| Formula | Space group | System | Functional | Ionization energy [eV] |
|---|---|---|---|---|
| trigonal ordered Mg0.5Cd0.25Hg0.25Se | P3m1, No. 156 | (11-20) slab, slab thickness = 4.3 Å | GGA-PBEsol | 5.94 |
| orthorhombic CaH4Pt | Immm, No. 71 | (100) slab, slab thickness = 5.8 Å | HSE | 5.55 |
| Y3ScC2Se2 | P3m1 | (11-20) surface, 5.5 Å film | HISS | 4.06 |
| rhombohedral ordered K0.5Na0.5HgBr3 | R-3, No. 148 | (11-20) slab, slab thickness = 3.6 Å | HSE12+SOC | 7.34 |
| monoclinic AlAs3Ga2 | C2, No. 5 | (100) slab, slab thickness = 18.0 Å | vdW-DF3-opt2 | 5.18 |
| cubic AsCoTe | P213, No. 198 | (001) slab, slab thickness = 8.9 Å | HISS | 5.59 |
| Tl4ZrTe4 | C2/m | (110) surface, 16.2 Å film | GGA-PBEsol | 4.57 |
| trigonal CdSe2TeZn2 | P3m1, No. 156 | (11-20) slab, slab thickness = 4.2 Å | rev-vdW-DF2 | 5.70 |